LaScAl₂O₆ (Imm2), biaxial ε∥ = +1.5%, (010) plane
functional: PET-OMat-S+D3(BJ) (machine-learned potential)
E(ε) − E(0): 5.139 meV per atom
average of the two in-plane principal stresses (tension taken as positive): 5.241 GPa

C14 HfAl₂, biaxial ε∥ = +0.8%, (0001) plane
functional: PET-MAD-S 1.6 (machine-learned potential)
E(ε) − E(0): 1.750 meV per atom
average of the two in-plane principal stresses (tension taken as positive): 2.036 GPa